{"formula": "GdLa₂₃O₃₂Cl₈", "sg": "P4mm", "xc": "DFT-r2SCAN", "remark": "the magnetic order is undecided", "net magnetization [μB per atom]": 0.11}
{"formula": "Al₃BaLiN₄", "sg": "P1̄", "xc": "DFT-r2SCAN", "net magnetization [μB per atom]": 0.00}
{"formula": "LiMnPd14S16", "sg": "C2", "xc": "DFT-r2SCAN", "net magnetization [μB per atom]": 0.00}
{"formula": "Ba31YO31N", "sg": "C2/m", "xc": "DFT-PBEsol", "net magnetization [μB per atom]": 0.00}
{"formula": "Al₂CsSbTe₂", "sg": "P4̄m2", "xc": "HSE06+D3", "net magnetization [μB per atom]": 0.00}
{"formula": "W₃ZnBi₄O₁₆", "sg": "Ccc2", "xc": "DFT-r2SCAN", "net magnetization [μB per atom]": 0.00}
{"formula": "calcium metastannate", "sg": "R3̄", "xc": "B3LYP", "net magnetization [μB per atom]": 0.00}
{"formula": "Ni₅Sb₄O₁₅", "sg": "P3c1", "xc": "DFT-HSE06", "remark": "the magnetic order is undecided", "net magnetization [μB per atom]": 0.00}
{"formula": "InTa₂Na", "sg": "P4/nmm", "xc": "r2SCAN+rVV10", "net magnetization [μB per atom]": 0.00}
{"formula": "AlPd₂Li", "sg": "I4/mmm", "xc": "r2SCAN+rVV10", "net magnetization [μB per atom]": 0.00}
{"formula": "rhombohedral lanthanum tungsten nitride", "xc": "DFT-r2SCAN", "net magnetization [μB per atom]": 0.00}
{"formula": "Be₃ZnSe₄", "sg": "Pm", "xc": "r2SCAN+rVV10", "net magnetization [μB per atom]": 0.00}
{"formula": "SnPO₄", "sg": "C2/c", "xc": "DFT-HSE06", "net magnetization [μB per atom]": 0.00}
{"formula": "AlPd₈Si₃", "sg": "Pm3̄m", "xc": "DFT-r2SCAN", "net magnetization [μB per atom]": 0.00}
{"formula": "La2OTe2", "sg": "Pmmn", "xc": "DFT-r2SCAN", "net magnetization [μB per atom]": 0.00}
{"formula": "NaNbO3", "sg": "R3c", "xc": "r2SCAN+rVV10", "net magnetization [μB per atom]": 0.00}